Computed values

Calculations on O at a subsurface interstitial site of Si-terminated ZrSi₂(021) (axes c < a < b, the most weakly bound atom of an adsorbed layer of 4.9 O atoms/nm² (3 per cell), with the others left on the surface, most stable site 2.58 to 5.16 Å deep) with rev-vdW-DF2 yield a ν_min(O) (lowest of 3 modes, fixed host) of 221 cm⁻¹, a wavenumber ν̃ of the second highest of three localised oxygen vibrations in a static lattice of 395 cm⁻¹ and a highest of the three vibrational frequencies of O (host atoms fixed) of 716 cm⁻¹.
Calculations on an added oxygen atom in amorphous VN (begun with parallel moments, in one cell, at the most stable site, with nearby atoms V 1.96, V 1.98, V 2.01, V 2.10 Å away) with PBEsol (remark: a most stable site has a host atom moved to another place, and a lower one may have been missed; a learned potential made the glass) yield an oxygen vibrational wavenumber in the fixed host (lowest of three modes) of 390 cm⁻¹, a frozen-host O vibrational frequency ν_2 (second of three in ascending order) of 490 cm⁻¹ and a highest of the three O vibrational frequencies with host atoms fixed of 519 cm⁻¹.